| crystal | symmetry | theory | remark | result |
|---|---|---|---|---|
| 6R-CaGe₂ | - | r²SCAN + SOC | The undoped crystal's own electrons and holes change the coefficient by 10 μV/K or more up to 10²⁰ per cm³ at 300 K, up to 10²⁰ at 600 K and up to 10²⁰ at 900 K, and the second set's often at heavier doping and lower temperature too. Those values, of which some even have their sign reversed, hang on the overlap, and on giving electrons and holes the same relaxation time. r2SCAN can close a real gap. HSE06 gives these bands no gap | intrinsic thermopower at room temperature -45 μV K⁻¹; intrinsic thermopower at 600 K -65 μV K⁻¹; intrinsic thermopower at 900 K -75 μV K⁻¹ |
| grumiplucite (Bi2HgS4) | C2/m | r²SCAN + SOC | The undoped crystal's own electrons and holes change the coefficient by 10 μV/K or more up to 10¹⁸ per cm³ at 900 K, and the second set's often at heavier doping and lower temperature too. Those values hang on the gap, and on giving electrons and holes the same relaxation time. r2SCAN usually makes a gap too narrow. HSE06 gives these bands a gap of 1.35 eV | intrinsic thermopower at 600 K -390 μV K⁻¹; intrinsic thermopower at 900 K -317 μV K⁻¹ |